crystal, symmetry, functional, calculated bandgap energy [eV]
tetragonal CaTiPt₂Al, I4̄m2, HISS, 0.00